| compound | case | functional | remark | quadrupole coupling C_Q of ¹⁷O [MHz] |
|---|---|---|---|---|
| a-InGaZnO4 obtained at a quenching rate of 270 K ps⁻¹ | O atom (bonded to 4 In at 2.11 to 2.39 Å), defect-free, quenched sample 3 | r²SCAN with semicore states | such values missed their lab check; a learned potential made the glass; the sign means little, as η is near 1 | 2.47 |